{"compound": "Cs2Rb2Au2AsP", "space_group": "Pm, #6", "method": "LDA", "remark": "doubtful", "average electron effective mass [m₀]": 0.38}
{"compound": "Mg2HgZn3Se6", "space_group": "P3m1, #156", "method": "GGA-PBEsol", "average electron effective mass [m₀]": 0.08}
{"compound": "LaAlSe2", "space_group": "Pmn21, #31", "method": "optB88-vdW", "average electron effective mass [m₀]": 0.76}
{"compound": "Sr4Cl3FAt4", "space_group": "I-42m", "method": "rVV10", "average electron effective mass [m₀]": 0.22}
{"compound": "CsRhSe2", "space_group": "R3m, #160", "method": "GGA-PBEsol", "average electron effective mass [m₀]": 0.37}
{"compound": "Cd2Zn3S2Se3", "space_group": "R3m, #160", "method": "AM05", "average electron effective mass [m₀]": 0.10}
{"compound": "Zn6SSe4Te", "space_group": "P3m1, #156", "method": "r²SCAN", "average electron effective mass [m₀]": 0.14}
{"compound": "MgCdZn2Se4", "space_group": "Pmm2, #25", "method": "LDA", "average electron effective mass [m₀]": 0.10}